Computed values

transition-state theory on r2SCAN+rVV10 predicts that trihydrido(trimethylamine)aluminium adsorbed on a full inhibitor layer of (dimethylamino)trimethylsilane (bound by SiMe3(NMe2) → SiC5H14N* + ½ H2; 1.9 per nm²), less one molecule per cell, on clean Ru(0001) (1.57 nm² cell) (remark: not checked against measurements; with estimated vibrations) has an activation energy for molecular desorption from the Arrhenius equation at 250 °C of 3.94 eV, a log10 of the prefactor of molecular desorption in s⁻¹ at 250 °C of 16.9, a log10 of the rate constant for non-dissociative desorption in s⁻¹ at 150 °C of -30.0, a log10 of the rate constant for non-dissociative desorption in s⁻¹ at 250 °C of -21.0 and a log10 of the rate constant for non-dissociative desorption in s⁻¹ at 350 °C of -14.9. transition-state theory on rev-vdW-DF2//r2SCAN+rVV10 gives MoCl5 adsorbed on a full inhibitor layer of butanethiol (bound by BuSH → C4H9S* + H*; 3.6 per nm²), less one molecule per cell, on unpassivated (111)-oriented CoSi<sub>2</sub> with a terminal Si-Co-Si trilayer (1.10 nm² cell) (remark: not checked against measurements; with estimated vibrations) an activation energy for molecular desorption from the Arrhenius equation at 400 °C of 1.88 eV, a log10 of the rate constant for non-dissociative desorption in s⁻¹ at 250 °C of 0.7, a log10 of the rate constant for non-dissociative desorption in s⁻¹ at 400 °C of 4.7 and a log10 of the rate constant for non-dissociative desorption in s⁻¹ at 550 °C of 7.3. transition-state theory on r2SCAN+rVV10 predicts that bis(ethylcyclopentadienyl)ruthenium adsorbed on a full inhibitor layer of butyl(dimethylamino)dimethylsilane (bound by SiMe2(nBu)(NMe2) → SiC8H20N* + ½ H2; 1.3 per nm²) on clean Cu(111) (1.48 nm² cell) (remark: not checked against measurements; with estimated vibrations) has an activation energy for molecular desorption from the Arrhenius equation at 250 °C of 0.78 eV, a log10 of the prefactor of molecular desorption in s⁻¹ at 250 °C of 18.2, a log10 of the rate constant for non-dissociative desorption in s⁻¹ at 150 °C of 8.9, a log10 of the rate constant for non-dissociative desorption in s⁻¹ at 250 °C of 10.7 and a log10 of the rate constant for non-dissociative desorption in s⁻¹ at 350 °C of 11.9. transition-state theory on rev-vdW-DF2//r2SCAN+rVV10 predicts that MoO2Cl2 adsorbed on a full inhibitor layer of hexafluoroacetylacetone (enol) (bound by Hhfac → C5HO2F6* + ½ H2; 2.8 per nm²), less one molecule per cell, on clean TiN(100) surface (1.78 nm² cell) (remark: not checked against measurements; its electronic state is in doubt; with estimated vibrations) has an activation energy for molecular desorption from the Arrhenius equation at 400 °C of 2.18 eV, a log10 of the rate constant for non-dissociative desorption in s⁻¹ at 250 °C of -1.9, a log10 of the rate constant for non-dissociative desorption in s⁻¹ at 400 °C of 2.8 and a log10 of the rate constant for non-dissociative desorption in s⁻¹ at 550 °C of 5.8. transition-state theory on ωB97M-V//r2SCAN+rVV10 predicts that diethylzinc adsorbed on a full inhibitor layer of aniline (bound by aniline + OH* → C6H6N* + H2O; 4.5 per nm²), less one molecule per cell, on amorphous Al<sub>2</sub>O<sub>3</sub> with 7.2 OH/nm² (1.11 nm² cell) (remark: not checked against measurements; crowded by its periodic images; one patch of a glass that a learned potential made; the slab has a lower form; with estimated vibrations) has an activation energy for molecular desorption from the Arrhenius equation at 250 °C of 0.56 eV, a log10 of the rate constant for non-dissociative desorption in s⁻¹ at 150 °C of 10.3, a log10 of the rate constant for non-dissociative desorption in s⁻¹ at 250 °C of 11.6 and a log10 of the rate constant for non-dissociative desorption in s⁻¹ at 350 °C of 12.5. transition-state theory on optB88-vdW//r2SCAN+rVV10 gives MoCl5 adsorbed on a full inhibitor layer of butanethiol (bound by BuSH → C4H9S* + ½ H2; 5.0 per nm²) on (2×1)-O/Mo(110) with 1/2 ML of O at 3-fold sites (1.82 nm² cell) (remark: not checked against measurements; each molecule is taken to wait as the bound ion; the adsorbed precursor is ionized, so this holds only at about one per cell; with estimated vibrations) an activation energy for molecular desorption from the Arrhenius equation at 400 °C of 1.42 eV, a log10 of the rate constant for non-dissociative desorption in s⁻¹ at 250 °C of 3.2, a log10 of the rate constant for non-dissociative desorption in s⁻¹ at 400 °C of 6.2 and a log10 of the rate constant for non-dissociative desorption in s⁻¹ at 550 °C of 8.2. transition-state theory on ωB97M-V//r2SCAN+rVV10 predicts that (1-ethyl-1,4-cyclohexadiene)(ethylbenzene)ruthenium adsorbed on amorphous Si<sub>2</sub>N<sub>2</sub>O functionalized with NH<sub>2</sub> at 1.7/nm², OH at 3.4/nm² and NH at 3.4/nm² (1.18 nm² cell) (remark: not checked against measurements; one patch of a glass that a learned potential made; the slab has a lower form) has an activation energy for molecular desorption from the Arrhenius equation at 250 °C of 1.01 eV, a log10 of the rate constant for non-dissociative desorption in s⁻¹ at 150 °C of 6.2, a log10 of the rate constant for non-dissociative desorption in s⁻¹ at 250 °C of 8.5, a log10 of the rate constant for non-dissociative desorption in s⁻¹ at 350 °C of 10.1 and a log10 of the rate constant for non-dissociative desorption in s⁻¹ at 450 °C of 11.2. transition-state theory on optB88-vdW//r2SCAN+rVV10 gives H2O adsorbed on a full inhibitor layer of 3-hexyne (bound by hexyne + H* → C6H11*; 2.7 per nm²) on amorphous WO3 with 4.1 OH per nm² (a model of tungsten's native oxide) (1.46 nm² cell) (remark: r2SCAN+rVV10 missed its lab check on layers' densities and losses; one patch of a glass that a learned potential made) an activation energy for molecular desorption from the Arrhenius equation at 250 °C of 0.35 eV, a log10 of the rate constant for non-dissociative desorption in s⁻¹ at 150 °C of 11.2, a log10 of the rate constant for non-dissociative desorption in s⁻¹ at 250 °C of 12.1, a log10 of the rate constant for non-dissociative desorption in s⁻¹ at 350 °C of 12.6 and a log10 of the rate constant for non-dissociative desorption in s⁻¹ at 450 °C of 13.0. transition-state theory on HSE06-D3(BJ)//r2SCAN+rVV10 gives (1,3-cyclohexadiene)(methylcyclopentadienyl)iridium adsorbed on a full inhibitor layer of (dimethylamino)trimethylsilane (bound by SiMe3(NMe2) + H* → SiC3H9* + C2H7N; 2.8 per nm²), less one molecule per cell, on amorphous SiO<sub>2</sub> with 4.1 OH/nm² (1.45 nm² cell) (remark: not checked against measurements; one patch of a glass that a learned potential made; the slab has a lower form; with estimated vibrations) an activation energy for molecular desorption from the Arrhenius equation at 250 °C of 0.68 eV, a log10 of the rate constant for non-dissociative desorption in s⁻¹ at 150 °C of 10.2, a log10 of the rate constant for non-dissociative desorption in s⁻¹ at 250 °C of 11.8 and a log10 of the rate constant for non-dissociative desorption in s⁻¹ at 350 °C of 12.8. transition-state theory on r2SCAN+rVV10 predicts that dicarbonyl(methylcyclopentadienyl)(nitrosyl)molybdenum adsorbed on a full inhibitor layer of aniline (bound by aniline → C6H6N* + ½ H2; 2.7 per nm²), less one molecule per cell, on clean W(110) (1.48 nm² cell) (remark: not checked against measurements; with estimated vibrations) has an activation energy for molecular desorption from the Arrhenius equation at 250 °C of 1.22 eV, a log10 of the prefactor of molecular desorption in s⁻¹ at 250 °C of 22.1, a log10 of the rate constant for non-dissociative desorption in s⁻¹ at 150 °C of 7.5, a log10 of the rate constant for non-dissociative desorption in s⁻¹ at 250 °C of 10.3 and a log10 of the rate constant for non-dissociative desorption in s⁻¹ at 350 °C of 12.2. transition-state theory on optB88-vdW//r2SCAN+rVV10 predicts that Si3H8 adsorbed on amorphous HfO<sub>2</sub> with 6.7 OH/nm² (1.19 nm² cell) (remark: not checked against measurements; one patch of a glass that a learned potential made) has an activation energy for molecular desorption from the Arrhenius equation at 250 °C of 0.77 eV, a log10 of the rate constant for non-dissociative desorption in s⁻¹ at 150 °C of 7.8, a log10 of the rate constant for non-dissociative desorption in s⁻¹ at 250 °C of 9.6, a log10 of the rate constant for non-dissociative desorption in s⁻¹ at 350 °C of 10.8 and a log10 of the rate constant for non-dissociative desorption in s⁻¹ at 450 °C of 11.6. transition-state theory on r2SCAN+rVV10 gives HfCl4 adsorbed on a full inhibitor layer of pyridine (bound by pyridine → pyridine*; 1.9 per nm²), less one molecule per cell, on disordered RuO<sub>2</sub> layer on Ru(0001), with 3.8 OH per nm² (a model of ruthenium's native oxide) (1.57 nm² cell) (remark: not checked against measurements; a better pose may have been missed; one patch of a glass that a learned potential made; with estimated vibrations) an activation energy for molecular desorption from the Arrhenius equation at 250 °C of 2.65 eV, a log10 of the prefactor of molecular desorption in s⁻¹ at 250 °C of 18.7, a log10 of the rate constant for non-dissociative desorption in s⁻¹ at 150 °C of -12.8, a log10 of the rate constant for non-dissociative desorption in s⁻¹ at 250 °C of -6.8 and a log10 of the rate constant for non-dissociative desorption in s⁻¹ at 350 °C of -2.7. transition-state theory on optB88-vdW//r2SCAN+rVV10 predicts that tricarbonyl(trimethylenemethane)ruthenium adsorbed on a full inhibitor layer of aniline (bound by aniline + OH* → C6H6N* + H2O; 4.3 per nm²) on amorphous InGaZnO<sub>4</sub> with 6.9 OH/nm² (1.16 nm² cell) (remark: not checked against measurements; one patch of a glass that a learned potential made; the slab has a lower form; with estimated vibrations) has an activation energy for molecular desorption from the Arrhenius equation at 250 °C of 0.62 eV, a log10 of the rate constant for non-dissociative desorption in s⁻¹ at 150 °C of 10.2, a log10 of the rate constant for non-dissociative desorption in s⁻¹ at 250 °C of 11.6 and a log10 of the rate constant for non-dissociative desorption in s⁻¹ at 350 °C of 12.5. transition-state theory on HSE06-D3(BJ)//r2SCAN+rVV10 gives HfCl4 adsorbed on a full inhibitor layer of ethanol (bound by EtOH + OH* → C2H5O* + H2O; 3.4 per nm²) on model native oxide of Mo: a-MoO<sub>3</sub>, 4.1 OH nm⁻² (1.46 nm² cell) (remark: not checked against measurements; one patch of a glass that a learned potential made; with estimated vibrations) an activation energy for molecular desorption from the Arrhenius equation at 250 °C of 1.66 eV, a log10 of the rate constant for non-dissociative desorption in s⁻¹ at 150 °C of -2.0, a log10 of the rate constant for non-dissociative desorption in s⁻¹ at 250 °C of 1.8 and a log10 of the rate constant for non-dissociative desorption in s⁻¹ at 350 °C of 4.4. transition-state theory on rev-vdW-DF2//r2SCAN+rVV10 predicts that Mo(C6H6)2 adsorbed on a full inhibitor layer of acetylacetone (enol) (bound by Hacac + NH2* → C5H7O2* + NH3; 3.4 per nm²) on amorphous Si<sub>3</sub>N<sub>4</sub> with 4.3×10¹⁴ cm⁻² NH<sub>2</sub> and 4.3×10¹⁴ cm⁻² NH (1.16 nm² cell) (remark: not checked against measurements; a structure isn't fully relaxed; one patch of a glass that a learned potential made; the slab has a lower form; with estimated vibrations) has an activation energy for molecular desorption from the Arrhenius equation at 250 °C of 0.43 eV, a log10 of the rate constant for non-dissociative desorption in s⁻¹ at 150 °C of 11.3, a log10 of the rate constant for non-dissociative desorption in s⁻¹ at 250 °C of 12.3 and a log10 of the rate constant for non-dissociative desorption in s⁻¹ at 350 °C of 12.9. transition-state theory on rev-vdW-DF2//r2SCAN+rVV10 predicts that MoCl5 adsorbed on a full inhibitor layer of 3-hexyne (bound by hexyne → C6H9* + H*; 2.6 per nm²), less one molecule per cell, on clean (001) surface of C54-TiSi<sub>2</sub> (1.57 nm² cell) (remark: not checked against measurements; the slab has a lower form; with estimated vibrations) has an activation energy for molecular desorption from the Arrhenius equation at 400 °C of 5.70 eV, a log10 of the rate constant for non-dissociative desorption in s⁻¹ at 250 °C of -35.5, a log10 of the rate constant for non-dissociative desorption in s⁻¹ at 400 °C of -23.3 and a log10 of the rate constant for non-dissociative desorption in s⁻¹ at 550 °C of -15.5. transition-state theory on r2SCAN+rVV10 predicts that bis(ethylcyclopentadienyl)ruthenium adsorbed on a full inhibitor layer of (dimethylamino)trimethylsilane (bound by SiMe3(NMe2) → SiC4H12N* + CH3*; 1.1 per nm²) on bare WC(0001), ending in W (0.88 nm² cell) (remark: not checked against measurements; crowded by its periodic images; with estimated vibrations) has an activation energy for molecular desorption from the Arrhenius equation at 250 °C of 0.86 eV, a log10 of the prefactor of molecular desorption in s⁻¹ at 250 °C of 18.2, a log10 of the rate constant for non-dissociative desorption in s⁻¹ at 150 °C of 8.0, a log10 of the rate constant for non-dissociative desorption in s⁻¹ at 250 °C of 9.9 and a log10 of the rate constant for non-dissociative desorption in s⁻¹ at 350 °C of 11.3. transition-state theory on HSE06-D3(BJ)//r2SCAN+rVV10 predicts that (cyclopentadienyl)tris(dimethylamido)hafnium adsorbed on (OH + H)/Si(100)-(2×1) (1 OH and 1 H per dimer, all OH on the same side of the row) (1.18 nm² cell) (remark: not checked against measurements) has an activation energy for molecular desorption from the Arrhenius equation at 250 °C of 0.95 eV, a log10 of the rate constant for non-dissociative desorption in s⁻¹ at 150 °C of 9.3, a log10 of the rate constant for non-dissociative desorption in s⁻¹ at 250 °C of 11.5 and a log10 of the rate constant for non-dissociative desorption in s⁻¹ at 350 °C of 12.9. transition-state theory on HSE06-D3(BJ)//r2SCAN+rVV10 predicts that MoCl5 adsorbed on H-terminated Si<sub>0.5</sub>Ge<sub>0.5</sub>(100)-(2×1) (one H per dimer atom) (1.22 nm² cell) (remark: not checked against measurements; one random arrangement of the alloy) has an activation energy for molecular desorption from the Arrhenius equation at 250 °C of 0.97 eV, a log10 of the rate constant for non-dissociative desorption in s⁻¹ at 150 °C of 5.0, a log10 of the rate constant for non-dissociative desorption in s⁻¹ at 250 °C of 7.2, a log10 of the rate constant for non-dissociative desorption in s⁻¹ at 350 °C of 8.7 and a log10 of the rate constant for non-dissociative desorption in s⁻¹ at 450 °C of 9.8. transition-state theory on optB88-vdW//r2SCAN+rVV10 gives tricarbonyl(trimethylenemethane)ruthenium adsorbed on a full inhibitor layer of ethanol (bound by EtOH + OH* → C2H5O* + H2O; 4.5 per nm²) on m-ZrO<sub>2</sub>(-111) hydroxylated with 4.5 bridging OH nm⁻² (1.33 nm² cell) (remark: not checked against measurements; with estimated vibrations) an activation energy for molecular desorption from the Arrhenius equation at 250 °C of 0.62 eV, a log10 of the rate constant for non-dissociative desorption in s⁻¹ at 150 °C of 10.4, a log10 of the rate constant for non-dissociative desorption in s⁻¹ at 250 °C of 11.8 and a log10 of the rate constant for non-dissociative desorption in s⁻¹ at 350 °C of 12.8. transition-state theory on optB88-vdW//r2SCAN+rVV10 gives bis(acetylacetonato)dicarbonylruthenium adsorbed on clean Pt(111) (1.67 nm² cell) (remark: not checked against measurements; its electronic state is in doubt; the adsorbed molecule has a nearly broken bond) an activation energy for molecular desorption from the Arrhenius equation at 250 °C of 2.32 eV, a log10 of the rate constant for non-dissociative desorption in s⁻¹ at 150 °C of -6.5, a log10 of the rate constant for non-dissociative desorption in s⁻¹ at 250 °C of -1.2, a log10 of the rate constant for non-dissociative desorption in s⁻¹ at 350 °C of 2.4 and a log10 of the rate constant for non-dissociative desorption in s⁻¹ at 450 °C of 4.9.